Computed values

| Formula | Symmetry | Functional | Volume [Å³/atom] |
|---|---|---|---|
| KAg2PrI6 | C2 | r2SCAN+rVV10 | 39.9 |
| InGeSe | R-3m | HSE06+D3 | 26.3 |